DFT results

| formula | symmetry | theory | volume [Å³ per atom] |
|---|---|---|---|
| Ir1 Pt2 Sc1 | P4/mmm | r2SCAN | 15 |
| O8 V7 | I-42m | r2SCAN+U | 10 |